1. Bi$_{2}$SeTe$_{2}$, atomically thin sheet: RPBE electron affinity (EA) 4.47 eV
2. SnPt$_{2}$SSe$_{5}$, atomically thin sheet, uniaxial ΔL/L$_{0}$ = +0.5% along the in-plane direction orthogonal to a shortest lattice vector: DFT-PBE (remark: doubtful: the k-points may have missed a band edge, or a crossing of bands) electron affinity (EA) 4.58 eV
3. InS, atomically thin sheet, uniaxial ΔL/L$_{0}$ = +0.75% along the in-plane direction orthogonal to a shortest lattice vector: DFT (LDA) electron affinity (EA) 4.82 eV
4. Sb$_{2}$SeTe$_{2}$, atomically thin sheet: DFT-PBE (remark: doubtful) electron affinity (EA) 4.77 eV